Simulation summary

[SCAN] cubic Mn₃SnN (Pm-3m, no. 221): calculated band gap = 0.0 eV
[HSE06] tetragonal VO₂ (I4₁/amd, no. 141): highest spin moment of any atom = 0.841 Bohr magnetons
[PBEsol] orthorhombic CoAl₇ (Pmmm, no. 47), (001) plane strained biaxially by +1%: volume = 15 Å^3/atom
[PBEsol] tetragonal Ba₂TiSnO₆ (P4/mmm, no. 123): E_form = -2.7 eV per atom